First-principles data

ScCdInO4 (Imma) by MACE-MPA-0 (machine-learned potential) (remark: without LO-TO splitting) => top optical phonon 579 cm⁻¹